Calculated properties

According to LAK on r2SCAN geometries, an O atom (bonded to 3 Ga; 3.35 Å from the defect) at interstitial H (charge +1; as a hydroxyl; nearest metals Ga at 2.5 Å, Ga at 2.5 Å, Ga at 2.7 Å, Ga at 2.8 Å and Ga at 3.1 Å) in amorphous In-Ga oxide (In:Ga = 1:5) (remark: such values missed their lab check; a learned potential made the glass) has a ¹⁷O quadrupolar coupling constant C_Q of 4.24 MHz. At the HSE06+rVV10 on r2SCAN+rVV10 geometries level, single Ta atom on bicrystalline freestanding monolayer h-BN, 21.8° tilt boundary, 5-7 ring structure with B-B bonds (adsorbed state reached from the upper face, periodic substrate layer of 96 atoms) (remark: the cell has a second, opposite boundary) shows a highest occupied level relative to vacuum on the atom side of -4.24 eV and an energy of the lowest unoccupied state referenced to the atom-side vacuum level of -2.72 eV. According to transition-state theory on HSE06-D3(BJ)//r2SCAN+rVV10, the reaction [C2H5O]* + HfCp(NMe2)3 → NMe2* + [C2H5O]Hf(C5H5)(NMe2)2 (HfCp(NMe2)3 = (cyclopentadienyl)tris(dimethylamido)hafnium) at a full inhibitor layer of ethanol (bound by EtOH + OH* → C2H5O* + H2O; 5.9 per nm²) on amorphous HfO2 surface with an OH density of 6.7 nm⁻² (1.19 nm² slab cell, gas phase at 10 Pa) (remark: not checked against measurements; a higher saddle may lie on the way; from a constrained structure, not a true saddle; in the adsorbed product the ligand only bridges to the surface; one patch of a glass that a learned potential made; the constraint may raise the top; with estimated vibrations) has a log10 of the net turnover frequency in s⁻¹ at 150 °C, neglecting competing reactions of -38.4, a log10 of the net turnover frequency in s⁻¹ at 250 °C, neglecting competing reactions of -32.4 and a log10 of the net turnover frequency in s⁻¹ at 350 °C, neglecting competing reactions of -28.4. According to r2SCAN + Boltzmann transport with electron-phonon scattering, GeNiPt2 [Fmmm] (lattice constants ordered as a < b < c) (remark: this method missed its lab check on Hall coefficients for a constant mean free path; may not be converged) has an ordinary Hall effect (OHE) coefficient in a weak a-axis magnetic field at 295 K (negative for electrons) of 0.402 ×10⁻¹⁰ m³/C, a 295 K ordinary Hall coeff. (low field, B along b, − for electrons, + for holes) of -10.5 ×10⁻¹⁰ m³/C, a RH (ordinary, B → 0, B ∥ c, T = 295 K, negative if electron-like) of -11.7 ×10⁻¹⁰ m³/C, an orientationally averaged weak-field ordinary Hall coefficient at 295 K of -7.25 ×10⁻¹⁰ m³/C and a phonon-limited Hall mobility at 295 K from direction-averaged transport coefficients of 15 cm2/V·s. At the HSE06 level, a substitutional Li impurity (LiC) in carbon [Fd-3m] shows a highest thermodynamically stable charge state of 1 e and a lowest thermodynamically stable charge state of -3 e. According to optB88-vdW on rev-vdW-DF2 geometries, an ordered monolayer of the amine C12H27N (R-NH2 → RNH2*, R = dodecyl) on bare m-WO3(001) surface (remark: not checked against measurements; a small difference, which magnifies errors) has a reaction energy ΔEr per molecule inserted into the monolayer (from 1.84 to 3.69 molecules/nm², negative if downhill) of -3.0 eV. At the DD-PBE0 on r2SCAN geometries level, an interstitial Mo atom in hydrogenated amorphous carbon (a-C:H) containing 36 at.% H (charge state 0, ground-state site in each structural model, averaged over models) (remark: not checked against measurements; the glass is a bond-switching model; an electronic state is unsure) shows a solution energy relative to an isolated Mo atom of -2.84 eV. At the RPBE + harmonic transition-state theory on rescaled rev-vdW-DF2 geometries and vibrations level, outward diffusion of N at the Si-terminated hexagonal MoSi2(10-11) surface (1.4 N atoms/nm², from its most stable site up to 2.15 Å deep to that on the surface) (remark: not checked against measurements) shows a base-10 logarithm of the rate constant in s⁻¹ at 200 °C of 11.8, a base-10 logarithm of the rate constant in s⁻¹ at 300 °C of 12.0 and a base-10 logarithm of the rate constant in s⁻¹ at 400 °C of 12.2. At the CCSD(T)//ωB97X-D3(BJ) level, the ionizing collision of an electron with a free CHF2Br molecule producing CF2Br + H⁺ + 2e shows a thermochemical reaction threshold ΔE(0 K) of 17.88 eV. According to HSE06 ΔSCF on r2SCAN+rVV10 geometries, a surface In atom (bonded to 4 O, and to Cl of the adsorbate; 0.8 Å below the adsorbate-free surface's top heavy atom) beside the adsorbed product of the step HfCl4 → HfCl3* + Cl* on clean (111) facet of bixbyite-structured In2O3 (coverage 0.56 × 10¹⁴ cm⁻²) (remark: its lab check passed, but had no case like this; its calibration, in a metal, may not carry over; the product may have lower forms) has an EB(In 3d5/2) (adsorbate-free surface E_vac = 0, calibrated to one experimental line) of 449.77 eV. At the optB88-vdW//r2SCAN+rVV10 level, the reaction [C2H3O2]* + Zr(NMe2)4 → NMe2* + [C2H3O2]Zr(NMe2)3 (Zr(NMe2)4 = tetrakis(dimethylamido)zirconium) at a full inhibitor layer of acetic acid (bound by AcOH + OH* → C2H3O2* + H2O; 3.4 per nm²), less one molecule per cell, on amorphous SiO2 surface with an OH density of 4.1 nm⁻² (1.45 nm² of surface per supercell) (remark: not checked against measurements; one patch of a glass that a learned potential made; the slab has a lower form) shows a ΔEr for forming the adsorbed products from the non-interacting reactants of -1.24 eV and an overall energy change of reaction from isolated reactants to isolated products of -0.69 eV. At the r2SCAN level, an O atom (bonded to 1 In, 1 Ga and 2 Zn; 2.86 Å from the defect) at an O vacancy (charge 0; the missing O was bonded to 2 In and 2 Zn; nearest metals Zn at 1.7 Å, In at 2.0 Å, In at 2.1 Å, Zn at 2.4 Å and In at 3.2 Å) in a-In–Ga–Zn–O with cation ratio In:Ga:Zn = 1:1:2 (remark: not checked against measurements; a learned potential made the glass; with the core hole its sign may differ) shows an O 1s binding energy shift in the initial-state approximation, relative to the O mean in the pristine film of 0.23 eV and an initial-state O 1s core-level binding energy shift relative to the same atom in the defect-free structure of 0.21 eV.